## non-crystalline HfSiO4, reaction Hf-O + HBr → Hf-Br + H-O of one molecule with one Hf-O bond, at one 2.01 Å bond picked for a low transition state, with the attacked Hf bonded to 6 O, and the leaving O to 1 Si and 1 Hf at an angle of 103° to the bond, in the product
r2SCAN+rVV10 results
remark: a learned potential made the glass; other bonds change too; the molecule falls apart with no barrier; the attacked bond doesn't fully break
distance of the departing oxygen atom from the attacked hafnium atom: 2.31 Å
Hf(attacked)–Br(molecule) distance: 2.92 Å
separation between the incoming molecule's Br and the transferred H: 2.21 Å
distance of the transferred hydrogen atom from the leaving oxygen atom: 0.98 Å

## corundum (aluminum oxide), Si-on-Al substitution, net spin 1 μB at charge -2 and 0 μB at charge -3
hybrid DFT (HSE06) results
remark: such energies were too low in their lab check
vertical photoionisation energy for electron release from charge state -3: 2.86 eV
vertical luminescence energy for valence-band hole capture, initial defect charge -3: 5.25 eV

## amorphous In-Zn oxide (In:Zn = 2:1), O atom (bonded to 3 In and 1 Zn; 3.45 Å from the defect) at an O vacancy (charge +2; the missing O was bonded to 4 In and 1 Zn; nearest metals Zn at 2.3 Å, In at 2.4 Å, In at 2.4 Å, In at 2.5 Å and In at 2.8 Å)
HSE06 on r2SCAN geometries results
remark: such values missed their lab check; a learned potential made the glass; includes a lasting rearrangement of the glass
¹⁷O quadrupole coupling constant (C_Q): 5.67 MHz

## 4H-SiC(000-1) (top C atoms each bonded to one H) after replacing 12.2 H/nm² with Cl, removal of one surface atom as SiCl4(g), 0.98 nm² cell
HSE06//r2SCAN+rVV10 results
remark: not checked against measurements; a rebuilt layer, which a real surface needn't reach; an upper bound; on the hexagonally stacked one of this polytype's two terraces
energy cost of removal at the easiest site found, with any ligands abstracted from the surface: 5.08 eV

## amorphous In-Ga mixed oxide with a molar In-to-Ga ratio of 2:1, O atom (bonded to 3 In and 1 Ga at 2.00 to 2.21 Å), defect-free, quenched sample 7
LAK on r2SCAN geometries results
remark: such values missed their lab check; a learned potential made the glass
¹⁷O quadrupole coupling constant (C_Q): -2.57 MHz

## hydroxylated wurtzite ZnO(0001), with 5.6 bridging OH per nm², ordered monolayer of the silanetriol C18H40O3Si (O-H* + R-Si(OH)3 → O-Si(OH)2R* + H2O, R = octadecyl), 3.7 molecules per nm², 2 per cell
optB88-vdW on rev-vdW-DF2 geometries results
remark: not checked against measurements; the polar slab has an unscreened field; the silanes aren't cross-linked; protons moved, so the layer isn't quite the equation's product; includes a rearrangement of the surface
reaction energy per molecule relative to the uncoated surface and gas-phase molecules (negative = favorable): -3.65 eV

## Zn on W's site in amorphous Ru46W28N26, mean over sites
PBEsol on r2SCAN geometries results
remark: not checked against measurements; a learned potential made the glass; only 1 site gave a value; sites were chosen for an easy hop of the host's atom
defect-pair binding energy with a neighbouring V_W (positive: attractive, negative: repulsive): -0.98 eV
vacancy-assisted diffusion activation energy measured from the W self-diffusion value (difference of migration barriers, less the binding to the vacancy): -0.10 eV

## reaction 2 Ni(CH2CHCH2)Cp(g) + 2 SiH3Cl(g) → Ni2Si(s) + 2 CpH(g) + 2 CH3CHCH2(g) + SiCl2(g) + H2(g)
ωB97M(2) with measured sublimation enthalpies and rev-vdW-DF2's formation energy of the solid results
remark: the same calculation in ωB97M-V missed its lab check
change in enthalpy on reaction, ΔH, at 298 K: 0.50 eV

## otherwise clean Si0.5Ge0.5(001)-2×1, strained to the lattice of Si (−2.0%), reaction Al(CH3)2* → AlCH3* + CH3* (decomposition of an adsorbed fragment; the group's CH3 moves to a surface Si atom that is three or more bonds from its site, and its Al atom bonds to a surface Si atom that is two bonds from its site) at the two atoms of one dimer (Si-Al(CH3)2 and Si-CH3), 2.36 nm² cell
rev-vdW-DF2//r2SCAN+rVV10 results
remark: not checked against measurements; a state with two lone dangling bonds may have a lower, spin-polarized form; one random arrangement of the alloy; the initial surface has a lower form; the surface rearranged as it relaxed
reaction energy ΔE: -0.68 eV

## pristine Co(0001), ordered monolayer of the carboxylic acid C12H25NO2 (R-COOH → RCOO* + ½ H2, R = 11-aminoundecyl), 4.76 molecules per nm², 1 per cell
optB88-vdW on rev-vdW-DF2 geometries results
remark: not checked against measurements
reaction energy per molecule relative to the uncoated surface and gas-phase molecules (negative = favorable): -2.53 eV

## CdTe:I (F-43m, N_I = 9.0×10²⁰ cm⁻³, 6.25% of Te sites), periodic array of neutral dopants, at the undoped r2SCAN+rVV10 lattice, no spin-orbit coupling
LAK on r2SCAN geometries results
remark: the same calculation in HSE06 missed its lab check; the sampled k-points may miss some valleys
Fermi level position with respect to the valence band edge (E_F − E_v): 2.504 eV
optical band gap widening: 1.204 eV
m*_e,opt: 0.369 m_e
unscreened plasma frequency: 1.84 eV

## (100)-oriented Si slab with a 2×1 reconstruction and every dimer atom singly terminated by Cl, one impact of a neutral 25 eV Ne atom, incident along the normal, aimed at a point 0.1 Å from the highest Si atom, on a line that passes 0.75 Å from Cl 1.9 Å above the top and 0.10 Å from Si at the top, slab at 0 K, at the moment of the greatest force on the projectile
PBEsol on r2SCAN geometries results
remark: not checked against measurements; one trajectory, not a mean
PE vs. resting slab + distant projectile: 11.61 eV

## V_N–S pair near the Al2O3/GaN(0001) heterointerface, 1.5 Å into the GaN from interface 1, the Ga face, (0001), of GaN against Al2O3
hybrid DFT (HSE06) results
remark: one site in one model; its depth differs with its charge
net spin moment, q = -1: 0.00 μB
shortest bond distance from the S atom, to a neighbouring Ga, charge state -1: 2.148 Å
IAO charge on the sulfur atom (q = -1): -0.17 e

## reactant complex of the gas-phase protolysis Cu(P(CH3)3)(acac) + N2H4 → Cu(P(CH3)3)(NH2NH) + Hacac, singlet; Hacac: acetylacetone (enol), acac: acetylacetonate
r2SCAN-D4//ωB97X-D3(BJ) results
remark: not checked against measurements
enthalpy relative to the separated reactants at 298 K: -49.7 kJ/mol

## the reaction HI* → H* + I* on Ru(0001) precovered with 11.8 F per nm², 1.02 nm² cell
rev-vdW-DF2 results
I-H separation at the saddle point for the dissociating bond: 1.73 Å
magnitude of the imaginary frequency at the transition state in the rigid-slab approximation: 566 1/cm
Bader charge on the adsorbate in the transition state (net): 0.29 e
ZPVE correction to the forward barrier height: -0.06 eV

## amorphous In-Zn mixed oxide with a molar In-to-Zn ratio of 5:1, O atom (bonded to 3 In and 1 Zn; to 3 In without the defect; 3.18 Å from the defect) at interstitial H (charge -1; as H on metal; nearest metals In at 1.9 Å, In at 2.0 Å, Zn at 2.7 Å, In at 3.2 Å and In at 3.4 Å)
DFT (r2SCAN) results
remark: such values missed their lab check; a learned potential made the glass; usually not the lowest form at this charge
¹⁷O quadrupole coupling constant (C_Q): -2.51 MHz
electric-field-gradient (EFG) asymmetry η: 0.12

## CH2OH adsorbed on the Mo(110) surface precovered with 1.7 × 10^14 C6H6/cm², 1.75 nm² cell
rev-vdW-DF2 results
remark: this method missed its lab check on clean surfaces; the clean surface's cell may differ in width
change in adsorbate binding energy from the clean surface (positive = weakened, negative = strengthened): 0.07 eV

## reaction IrCp(CO)2* → Ir(cyclo[CCHCHCHCH])(CO)2* + H* on Ir(111) precovered with 1.2 (Cp) per nm², 1.61 nm² cell
harmonic transition-state theory on r2SCAN+rVV10//rev-vdW-DF2 results
remark: the same calculation in rev-vdW-DF2 missed its lab check on clean surfaces' barriers; may be too fast, as any rise to the separated fragments isn't counted
log10 γ (reaction probability per gas-phase collision with the surface, no blocking by the layer, 300 °C): 0.0

## gas-phase reaction SiH2(N(CH3)2)(OCH3) + CH3OH = SiH(N(CH3)2)(OCH3)2 + H2
transition-state theory with Eckart tunneling on ωB97M-V//ωB97X-D3(BJ) results
remark: this method missed its lab check on rates
log10 of the high-pressure-limit rate constant (cm³ molecule⁻¹ s⁻¹) at 100 °C: -29.1
log10 of the high-pressure-limit rate constant (cm³ molecule⁻¹ s⁻¹) at 200 °C: -26.2
log10 of the high-pressure-limit rate constant (cm³ molecule⁻¹ s⁻¹) at 300 °C: -24.2
log10 of the high-pressure-limit rate constant (cm³ molecule⁻¹ s⁻¹) at 400 °C: -22.8

## amorphous Ga-Zn oxide (Ga:Zn = 1:1), O atom (neighbours Ga at 1.81 Å (which has 4 O), Zn at 1.85 Å (4 O), Zn at 1.91 Å (4 O)), defect-free, quenched sample 8, 1 eV broadening, energy scale calibrated to ZnO's measured peak
r2SCAN with a full core hole results
remark: such values missed their lab check; a learned potential made the glass
onset energy of the oxygen K-edge NEXAFS spectrum at the 0.25 Mb level: 532.33 eV
centre of gravity of the oxygen K-edge X-ray absorption spectrum over 528–548 eV: 538.95 eV
position of the 1st of 3 absorption peaks at the O K edge: 535.9 eV
absorption peak position E_peak at the O K edge (peak 2 of 3): 540.5 eV
oxygen K-edge NEXAFS peak position (3rd peak out of 3): 543.5 eV

## GaF3(01-12) at its fivefold site, ligand transfer F* + BCl3 → Cl* + BFCl2, which hands Cl to a top Ga atom (originally bonded to 5 F; already with 2 Cl in place of as many F), 2.01 nm² cell
r2SCAN+rVV10 results
remark: this method missed its lab check on barriers; a higher saddle may lie on the way; other bonds change too; the saddle covers only a later part of the step
energy of the transition state relative to the isolated reactants: 0.75 eV

## hexagonal NbN (niobium nitride) (P-6m2), Sb diffusing by the vacancy mechanism, on N's site, paired with a vacancy of N
RPBE on r2SCAN geometries results
remark: not checked against measurements; a structure wasn't relaxed in its final electronic state
impurity–vacancy binding energy (positive if attractive): 0.46 eV

## a-InGaZnO (In:Ga:Zn = 3:1:2), In atom (bonded to 6 O; 2.78 Å from the defect) at an O vacancy holding two H (charge +2; as one H on metal and a hydroxyl; the missing O was bonded to 4 In; nearest metals In at 2.1 Å, In at 2.3 Å, In at 2.3 Å, In at 2.6 Å and Ga at 3.5 Å)
DFT (r2SCAN) results
remark: such values missed their lab check, which had only other elements; a learned potential made the glass
nuclear quadrupole interaction constant C_Q(¹¹⁵In): -348 MHz
electric-field-gradient (EFG) asymmetry η: 0.47

## SiH2I adsorbed on the Si-terminated TaSi2(10-12) surface precovered with 11.8 Si atoms/nm², 1.53 nm² cell
RPBE//rev-vdW-DF2 results
remark: the same calculation in rev-vdW-DF2 missed its lab check on clean surfaces
formation energy E_f with respect to gaseous SiH4, HI and H2: -1.01 eV
change in adsorbate binding energy from the clean surface (positive = weakened, negative = strengthened): -0.04 eV